{"compound": "pristine Mo(110)", "system": "surface Mo atom (bonded to 10 Mo, and to O of the adsorbate; level with the adsorbate-free surface's top heavy atom) beside intact adsorbed 2,2,6,6-tetramethyl-3,5-heptanedione (enol), adsorption density 0.65 nm⁻²", "method": "r2SCAN ΔSCF on r2SCAN+rVV10 geometries", "remark": "its lab check passed, but had no case like this", "core-level Mo 3d5/2 binding energy (from the Fermi level, calibrated to one measured line) [eV]": 227.77, "core-level Mo 3d5/2 binding-energy shift (relative to the substrate's own line) [eV]": -0.12, "initial-state part of the Mo 3d5/2 shift (relative to the substrate's own line) [eV]": -0.01, "final-state (screening) part of the Mo 3d5/2 shift (relative to the substrate's own line) [eV]": -0.11}
{"compound": "(101) face of alpha-cristobalite SiO2 carrying 4.9 hydroxyls per square nanometre as single silanols", "system": "Mo atom (in C4H13MoN2O; bonded to 2 N and O, and to O of the surface) of the adsorbed product of the step O-Mo(NMe2)3* + H2O → O-Mo(NMe2)2(OH)* + HNMe2 (earlier: Mo(NMe2)4 binds at O-H and loses NMe2 as HNMe2), adsorption density 0.61 nm⁻²", "method": "HSE06 ΔSCF on r2SCAN+rVV10 geometries", "remark": "its lab check passed, but had no case like this; not fully relaxed in its magnetic state; its calibration, in a metal, may not carry over; the product may have lower forms; less sure for a transition metal in a compound", "core-level Mo 3d5/2 binding energy (from the vacuum level of the adsorbate-free surface, calibrated to one measured line) [eV]": 235.64}